| compound | symmetry | functional | remark | result |
|---|---|---|---|---|
| K$_{4}$La$_{3}$PuO$_{8}$ | R$\bar{3}$m | r²SCAN+U | - | average Bader volume per K atom 19.9 Å^3; average Bader volume per La atom 19.3 Å^3; average Bader volume per Pu atom 19.3 Å^3; average Bader volume per O atom 17.0 Å^3 |
| CdZn$_{7}$Se$_{8}$ | F$\bar{4}$3m | HSE06 | - | calculated E$_{gap}$ 2.2 eV |
| CaHfRuO6 | P-31c | r2SCAN | - | saturation magnetization 0.20 T; spin polarisation P(E$_{F}$) 100 % |
| K$_{2}$CuHgF$_{6}$ | I4/m | r2SCAN | - | site-projected magnetic moment of Cu 0.76 μB |
| MgMn$_{6}$Nb$_{4}$O$_{18}$ | P3 | r²SCAN+U | - | enthalpy of formation -2.6 eV atom⁻¹ |
| CaAu2Sb | Fm-3m | r2SCAN | - | gold 5d occupation number per atom 9.8; normalized first moment of the occupied Au 5d projected density of states about E$_{F}$ -4.59 eV; antimony 5s occupation number per atom 1.9; normalized first moment of the occupied Sb 5s projected density of states about E$_{F}$ -9.56 eV; antimony 5p occupation number per atom 3.9; normalized first moment of the occupied Sb 5p projected density of states about E$_{F}$ -3.59 eV |
| Zr$_{2}$CSe | R$\bar{3}$m | r2SCAN | - | unscreened free-carrier plasma energy ħω_p 2.54 eV; smallest principal Drude plasma energy ħω_p 0.94 eV; first (lowest) plasmon energy 19.65 eV; solar absorptance α$_{s}$ (opaque) 50 %; fraction of daylight transmitted by a 10-nm-thick film 47 %; width of the hyperbolic frequency range 0.40 eV |
| Cs$_{3}$DyEr$_{2}$Se$_{6}$ | C2/m | HSE06 | 4f levels left out | calculated E$_{gap}$ 2.6 eV |
| Li$_{2}$TlCrF$_{6}$ | C2/c | r²SCAN+U | - | Weiss temperature 0.94 K |
| Rb$_{5}$Ce$_{2}$Cl$_{12}$ | C2/m | r²SCAN+U | - | saturation magnetization 0.019 T; spin polarisation P(E$_{F}$) 100 % |
| BaNiSe2 | P4/nmm | r2SCAN | - | barium 5p occupation number per atom 6.0; normalized first moment of the occupied Ba 5p projected density of states about E$_{F}$ -13.11 eV; nickel 3d occupation number per atom 8.7; normalized first moment of the occupied Ni 3d projected density of states about E$_{F}$ -2.29 eV; selenium 4p occupation number per atom 5.0; normalized first moment of the occupied Se 4p projected density of states about E$_{F}$ -2.88 eV |
| TiFe2Co3 | Cmmm | r2SCAN | - | titanium 3d occupation number per atom 3.0; normalized first moment of the occupied Ti 3d projected density of states about E$_{F}$ -2.52 eV; iron 3d occupation number per atom 6.6; normalized first moment of the occupied Fe 3d projected density of states about E$_{F}$ -3.62 eV; cobalt 3d occupation number per atom 7.8; normalized first moment of the occupied Co 3d projected density of states about E$_{F}$ -2.84 eV |